DFT results

- a-InGaZnO4, O atom (bonded to 2 In and 2 Ga at 1.85 to 2.43 Å), quenched, defect-free, sample ID 6: LAK on r2SCAN geometries (remark: such values missed their lab check; a learned potential made the glass) ¹⁷O C_Q 3.14 MHz